r²SCAN+rVV10//rev-vdW-DF2 run on Ni(CH3CH(CH2)CH3)(tmeda)Cl adsorbed on Al-terminated Ni2Al3(10-11), tmeda: tetramethylethylenediamine (remark: the same calculation in rev-vdW-DF2 missed its lab check; may include the slab's own magnetism; some starts fell apart, so it may be short-lived) finished: E_form (ref. Ni(s), CH₄(g), NH₃(g), HCl(g), H₂(g)) = 7.39 eV